DFT-HSE06 predicts that LaPmBr5 (P21/m) (remark: 4f levels left out) has a theoretical least direct gap of 1.04 eV. DFT-HSE06 gives MgGeBr₄ (#12) a theoretical least direct gap of 3.56 eV and a theoretical band gap with spin-orbit coupling of 3.29 eV. DFT-HSE06 predicts that CuHf₂F₁₁ (#15) has a theoretical least direct gap of 2.85 eV and a theoretical band gap with spin-orbit coupling of 2.85 eV. DFT-HSE06 predicts that (VO)₂(SeO₃)₂·5H₂O (#15) has a theoretical least direct gap of 3.82 eV. GW (G₀W₀@r²SCAN) predicts that Rb₂NaMnF₆ (#139) has a theoretical least direct gap of 4.89 eV, a theoretical band gap with spin-orbit coupling of 4.84 eV, a distance between the two spins' valence tops of 3.18 eV, a distance between the two spins' conduction bottoms of 1.69 eV, a quasiparticle weight at valence top of 0.76 and a quasiparticle weight at conduction bottom of 0.74. DFT-HSE06 gives CsRbSiO₃ (#12) a theoretical least direct gap of 5.72 eV and a theoretical band gap with spin-orbit coupling of 5.58 eV. DFT-HSE06 predicts that C₂₆H₄₂N₄ (#2) has a theoretical least direct gap of 4.00 eV and a theoretical band gap with spin-orbit coupling of 3.94 eV. DFT-HSE06 predicts that K₂InCl₃ (#59) has a theoretical least direct gap of 3.83 eV and a theoretical band gap with spin-orbit coupling of 3.79 eV. DFT-HSE06 predicts that RbBe2RhF8 (R-3m) has a theoretical least direct gap of 4.55 eV and a theoretical band gap with spin-orbit coupling of 4.47 eV. DFT-HSE06 gives NaVOF4 (P21/c) a theoretical least direct gap of 5.40 eV and a theoretical band gap with spin-orbit coupling of 5.37 eV. DFT-HSE06 predicts that KBaAmWO6 (F-43m) has a theoretical least direct gap of 2.21 eV. DFT-HSE06 predicts that BSeF (C2/m) has a theoretical least direct gap of 3.07 eV and a theoretical band gap with spin-orbit coupling of 2.81 eV. DFT-HSE06 predicts that Na6(PF6)F6 (P-1) has a theoretical least direct gap of 2.20 eV. DFT-HSE06 predicts that Pr₂Ti₂O₅S₂ (#139) (remark: 4f levels left out) has a theoretical least direct gap of 2.05 eV. DFT-HSE06 gives W₂NI₈ (#2) a theoretical least direct gap of 0.54 eV. r²SCAN+rVV10 gives Cs₂CuCmBr₆ (#225) a theoretical least direct gap of 1.80 eV.